Calculated properties

Formula; Symmetry; System; Theory; Result
Al1 Na1 Si1; P4/nmm; +1.5% biaxial strain in the (001) plane; DFT-PBEsol; "near-Fermi-level density of states (DOS, window half-width ≈ 0.2 eV) 0.137 states/eV per atom; elastic strain energy 2.441 meV/atom; average in-plane stress (σ_xx + σ_yy)/2 (tensile > 0) 1.495 GPa"
Au1 In8 Sb1; C222; -; DFT-PBEsol; near-Fermi-level density of states (DOS, window half-width ≈ 0.2 eV) 0.461 states/eV per atom
TaNbGe2Si4; Pmmm; at 2.5 GPa; DFT (LDA); near-Fermi-level density of states (DOS, window half-width ≈ 0.2 eV) 0.396 states/eV per atom
hcp aluminium; P6_3/mmc; -1% biaxial strain in the (0001) plane; rVV10; "near-Fermi-level density of states (DOS, window half-width ≈ 0.2 eV) 0.425 states/eV per atom; mean Fermi speed 14.85 10⁵ m/s; average in-plane stress (σ_xx + σ_yy)/2 (tensile > 0) -0.877 GPa"